P2TeO8 (C2/m) / HSE06@PBE / computed smallest direct gap: 2.762 eV